O in place of one Cu atom 4.1 Å below the Cu(111) surface, O relaxes off the site / rev-vdW-DF2 / height of O above the clean surface's top atoms: -4.75 Å / displacement of O from the lattice site: 0.92 Å / distance from O to the nearest Cu: 2.01 Å / Bader charge of O: -0.97 e / largest displacement of a host atom: 0.06 Å